First-principles data

Calculations on BaPt2SnSb (space group P21/m) with r2SCAN meta-GGA yield a ρλ along the worst axis of 27.3 ×10⁻¹⁶ Ω m².
Calculations on Co3LaGe2 (space group P63/mmc) with r2SCAN meta-GGA yield a ρλ along the worst axis of 38.8 ×10⁻¹⁶ Ω m².
Calculations on BaZrAs2 (space group R-3m) with r2SCAN+rVV10 yield a ρλ along the worst axis of 85.5 ×10⁻¹⁶ Ω m².
With r2SCAN meta-GGA, we obtain for Al4Pd2ScY (space group Amm2) a ρλ along the worst axis of 29.5 ×10⁻¹⁶ Ω m².
Calculations on InTi2Zr2 (space group I4/mmm) with r2SCAN meta-GGA yield a ρλ along the worst axis of 22.0 ×10⁻¹⁶ Ω m².
Calculations on InPdMg2 (space group P63/mmc) with r2SCAN meta-GGA yield a ρλ along the worst axis of 18.1 ×10⁻¹⁶ Ω m².
Calculations on Ni5Mn (space group Cm) with r2SCAN meta-GGA yield a ρλ along the worst axis of 11.2 ×10⁻¹⁶ Ω m² and a charge-current spin polarization Pj of 63 %.
With r2SCAN meta-GGA, we obtain for Sn4AuIr (space group P4/mmm) a ρλ along the worst axis of 18.1 ×10⁻¹⁶ Ω m².